DFT results

isolated Li atom dissolved in low-density a-SiO2, charge +1, Fermi level at mid-gap, mean over cells' lowest sites | DFT-r2SCAN (remark: not checked against measurements; the glass is a bond-switching model) | solution energy (against bulk Li): -1.66 eV | solution energy (against a free Li atom): -3.24 eV